Calculated properties

With LAK on r²SCAN+rVV10 geometries, we obtain for W-site-doped 2H-WSe2 (P63/mmc) with an atomic ratio Zr/(W + Zr) of 4.17% (6.7×10²⁰ cm⁻³) (bulk layered crystal, periodic array of neutral dopants, at the undoped r2SCAN+rVV10 lattice, no spin-orbit coupling) (remark: not checked against measurements) a Fermi level depth below the valence band maximum (undoped host, rigid-band approximation, same hole concentration) of 0.399 eV and a D(E_F) for rigid bands of the pure host at matched hole density of 8.6e+21 per eV per cm³. With LAK on r²SCAN+rVV10 geometries, we obtain for Mo-site-doped 2H-MoSe2 (P63/mmc) with an atomic ratio Zr/(Mo + Zr) of 4.17% (6.7×10²⁰ cm⁻³) (bulk layered crystal, periodic array of neutral dopants, at the undoped r2SCAN+rVV10 lattice, no spin-orbit coupling) (remark: not checked against measurements; the sampled k-points may miss some valleys) an ε_v − ε_F for the undoped host with a jellium background at matched hole concentration of 0.407 eV. With LAK on r²SCAN geometries, we obtain for heavily carbon-doped BP (F-43m, 2.7×10²¹ dopant atoms/cm³ on 6.25% of the phosphorus sites) (periodic array of neutral dopants, at the undoped r2SCAN lattice, no spin-orbit coupling) (remark: not checked against measurements) a Fermi level depth below the valence band maximum (undoped host, rigid-band approximation, same hole concentration) of 0.556 eV and a D(E_F) for rigid bands of the pure host at matched hole density of 7.8e+21 per eV per cm³. Calculations on Si (Fd-3m) with Be on 3.12% of the Si sites (1.5×10²¹ cm⁻³) (periodic array of neutral dopants, at the undoped r2SCAN lattice, no spin-orbit coupling) with TASK on r²SCAN geometries (remark: not checked against measurements) yield a Fermi level depth below the valence band maximum (undoped host, rigid-band approximation, same hole concentration) of 0.673 eV and a D(E_F) for rigid bands of the pure host at matched hole density of 7.9e+21 per eV per cm³. With TASK on r²SCAN geometries, we obtain for heavily cadmium-doped BAs (F-43m, 1.1×10²¹ dopant atoms/cm³ on 3.12% of the boron sites) (periodic array of neutral dopants, at the undoped r2SCAN lattice, no spin-orbit coupling) (remark: not checked against measurements) a depth of the Fermi level below the VBM of 0.363 eV and a height of the conduction-band minimum (CBM) above the Fermi energy of 1.640 eV. Calculations on beryllium-doped silicon (Fd-3m) with a substitutional dopant concentration of 7.7×10²⁰ cm⁻³ (1.56 at.%) (periodic array of neutral dopants, at the undoped r2SCAN lattice, no spin-orbit coupling) with LAK on r²SCAN geometries (remark: not checked against measurements) yield a Fermi level depth below the valence band maximum (undoped host, rigid-band approximation, same hole concentration) of 0.392 eV and a D(E_F) for rigid bands of the pure host at matched hole density of 6.4e+21 per eV per cm³. With HSE06 on r²SCAN+rVV10 geometries, we obtain for W-site-doped 2H-WS2 (P63/mmc) with an atomic ratio V/(W + V) of 3.12% (5.7×10²⁰ cm⁻³) (bulk layered crystal, periodic array of neutral dopants, at the undoped r2SCAN+rVV10 lattice, no spin-orbit coupling) (remark: not checked against measurements) a depth of the Fermi level below the VBM of 0.352 eV and a height of the conduction-band minimum (CBM) above the Fermi energy of 1.834 eV. With r2SCAN, we obtain for F-43m GaAs containing 6.9×10²⁰ cm⁻³ of Sn_As defects (3.12% of As sites) (periodic array of neutral dopants, at the undoped r2SCAN lattice, no spin-orbit coupling) (remark: not checked against measurements) an ε_v − ε_F for the undoped host with a jellium background at matched hole concentration of 0.224 eV. With r2SCAN, we obtain for F-43m GaP containing 7.7×10²⁰ cm⁻³ of Cd_Ga defects (3.12% of Ga sites) (periodic array of neutral dopants, at the undoped r2SCAN lattice, no spin-orbit coupling) (remark: not checked against measurements) an ε_v − ε_F for the undoped host with a jellium background at matched hole concentration of 0.215 eV. With TASK on r²SCAN geometries, we obtain for heavily phosphorus-doped ZnSe (F-43m, 1.4×10²¹ dopant atoms/cm³ on 6.25% of the selenium sites) (periodic array of neutral dopants, at the undoped r2SCAN lattice, no spin-orbit coupling) (remark: not checked against measurements) a depth of the Fermi level below the VBM of 0.179 eV and a height of the conduction-band minimum (CBM) above the Fermi energy of 2.933 eV. Calculations on As-substituted γ-InSe (R3m, 6.25% As on the Se site, 1.1×10²¹ cm⁻³) (bulk layered crystal, periodic array of neutral dopants, site beside 3 In (in its layer's lower half, along z), at the undoped r2SCAN+rVV10 lattice, site symmetry 3m, no spin-orbit coupling) with r²SCAN on r²SCAN+rVV10 geometries (remark: not checked against measurements; another form is close in energy, and other methods may prefer it) yield a Fermi level depth below the valence band maximum (undoped host, rigid-band approximation, same hole concentration) of 0.465 eV and a D(E_F) for rigid bands of the pure host at matched hole density of 4.1e+21 per eV per cm³. With LAK on r²SCAN geometries, we obtain for F-43m CdTe containing 2.3×10²⁰ cm⁻³ of N_Te defects (1.56% of Te sites) (periodic array of neutral dopants, at the undoped r2SCAN+rVV10 lattice, no spin-orbit coupling) (remark: not checked against measurements) a Fermi level depth below the valence band maximum (undoped host, rigid-band approximation, same hole concentration) of 0.080 eV and a D(E_F) for rigid bands of the pure host at matched hole density of 4.3e+21 per eV per cm³. With HSE06 on r²SCAN geometries, we obtain for F-43m AlSb containing 5.4×10²⁰ cm⁻³ of C_Sb defects (3.12% of Sb sites) (periodic array of neutral dopants, at the undoped r2SCAN+rVV10 lattice, no spin-orbit coupling) (remark: not checked against measurements) a Fermi level depth below the valence band maximum (undoped host, rigid-band approximation, same hole concentration) of 0.177 eV and a D(E_F) for rigid bands of the pure host at matched hole density of 4.6e+21 per eV per cm³. Calculations on heavily zinc-doped AlP (F-43m, 1.5×10²¹ dopant atoms/cm³ on 6.25% of the aluminum sites) (periodic array of neutral dopants, at the undoped r2SCAN lattice, no spin-orbit coupling) with HSE06 on r²SCAN geometries (remark: not checked against measurements) yield an ε_v − ε_F for the undoped host with a jellium background at matched hole concentration of 0.219 eV. With LAK on r²SCAN geometries, we obtain for F-43m ZnSe containing 3.4×10²⁰ cm⁻³ of N_Se defects (1.56% of Se sites) (periodic array of neutral dopants, at the undoped r2SCAN lattice, no spin-orbit coupling) (remark: not checked against measurements) an ε_v − ε_F for the undoped host with a jellium background at matched hole concentration of 0.089 eV. Calculations on F-43m GaSb containing 5.5×10²⁰ cm⁻³ of Hg_Ga defects (3.12% of Ga sites) (periodic array of neutral dopants, at the undoped r2SCAN+rVV10 lattice, no spin-orbit coupling) with LAK on r²SCAN geometries (remark: not checked against measurements) yield an ε_v − ε_F for the undoped host with a jellium background at matched hole concentration of 0.254 eV.